{"compound": "4H-SiC", "space_group": "P63mc", "system": "B on Si's site next to C on Si's site, 4H polytype, charge 0, spin 1/2, on the quasi-cubic site of Si and the quasi-cubic site of Si, about C1 symmetry, nucleus: B with 3 C at 1.64 Å, part of the defect, 2.64 Å from the atom with the most spin", "method": "PBEsol on HSE06 geometries", "a_iso(¹¹B) [MHz]": 6.34, "A_dip(¹¹B) (A∥ = A_iso + 2A_dip) [MHz]": 1.39, "C_Q(¹¹B) [MHz]": 3.68, "integrated spin magnetization in the atom's Voronoi volume [electrons]": 0.024}
{"compound": "h-BN", "space_group": "P6_3/mmc", "system": "complex formed by antisite B on the N sublattice and a H interstitial defect, at the measured lattice, charge 0, spin 1/2, about Cs symmetry, nucleus: B with 2 N at 1.43 to 1.44 Å and 1 B at 1.59 Å, 1.59 Å from the atom with the most spin, mean of 2 alike", "method": "HSE", "remark": "in a test radical the isotropic part was over 25% off the all-electron value", "a_iso(¹¹B) [MHz]": -15.2, "A_dip(¹¹B) (A∥ = A_iso + 2A_dip) [MHz]": 3.67}
{"compound": "gallium nitride GaN", "system": "complex formed by substitutional B on the Ga site and substitutional Li on the Ga site, charge -1, spin 1/2, about C1 symmetry, nucleus: B with 4 N at 1.61 to 1.66 Å, part of the defect, 1.61 Å from the atom with the most spin", "method": "DD-PBE0 on HSE06 geometries", "a_iso(¹¹B) [MHz]": -20.9, "A_dip(¹¹B) (A∥ = A_iso + 2A_dip) [MHz]": 2.57, "C_Q(¹¹B) [MHz]": 0.23, "integrated spin magnetization in the atom's Voronoi volume [electrons]": -0.011}
{"compound": "alpha-quartz SiO2", "space_group": "P3221", "system": "B on Si's site next to Hf on Si's site, charge 0, spin 1/2, about C1 symmetry, nucleus: B with 4 O at 1.40 to 1.49 Å, part of the defect, 1.48 Å from the atom with the most spin", "method": "r2SCAN on HSE06 geometries", "remark": "in a test radical the isotropic part was over 25% off the all-electron value", "a_iso(¹¹B) [MHz]": -21.6, "A_dip(¹¹B) (A∥ = A_iso + 2A_dip) [MHz]": -2.63}